Crystal	Symmetry	Case	Theory	Remark	Highest optical phonon frequency at Γ [1/cm]
PbSnIn₈	C2/m	-2.4% biaxial strain in the (010) plane	GGA-PBEsol	without LO-TO splitting	116
InPdTiMg	P4mm	-	PET-OMat-S (machine-learned potential)	without LO-TO splitting	238
GaIn₄P₃As₂	R3m	+3% uniaxial strain along [11-20], other dimensions held	r²SCAN	without LO-TO splitting	326
ZnSn₃O₄	Amm2	-3% biaxial strain in the (001) plane	HSE06+D3	without LO-TO splitting	583
Al₃In₂P₅	Imm2	-	r²SCAN	without LO-TO splitting	442
Al₄InSb₄As	R3m	-	GGA-PBEsol	without LO-TO splitting	349
Hg₄PbSe₄Te	I-4m2	on the lattice of CdHg4Se4Te	GGA-PBEsol	without LO-TO splitting	179
Rh2ZnGe	P4/mmm	-	AM05	without LO-TO splitting	239
NiGe	P2₁3	-	r²SCAN	without LO-TO splitting	244
SnCu₂Ag	P4mm	-	HSE	without LO-TO splitting	181
ZnCd₃STe₃	R3m	+1.5% biaxial strain in the (11-20) plane	GGA-PBEsol	without LO-TO splitting	261
CdPb₂I₆	P-31m	at 6 GPa	rVV10	without LO-TO splitting	138
Ti3Ga	P63/mmc	on the lattice of Ti3Sn	GGA-PBEsol	without LO-TO splitting	249
Al₄InP₃As₂	Imm2	-1.2% biaxial strain in the (001) plane	HSE	without LO-TO splitting	455
CdNaRbS₂	I-4m2	-	SevenNet-0+D3(BJ) (machine-learned potential)	without LO-TO splitting	275
Mg₃CdS₃Se	Pmm2	-	WC	without LO-TO splitting	377